With r2SCAN, we obtain for intermetallic Ti5AlMo3Ni3 (space group Cmm2, No. 35) (remark: doubtful: the cell and its end members may not have kept one structure) a ΔE_mix vs. P4/mmm Ti2MoNi and P4/mmm Al2MoNi of 0.701 meV per atom.